Calculated properties

- tetragonal SiGeC2 (P-4m2): DFT-PBEsol (remark: doubtful: it includes the strain energy of another functional's geometry) energy of mixing ΔE_mix (reference states: SiC and GeC, both in space group F-43m) 6.809 meV per atom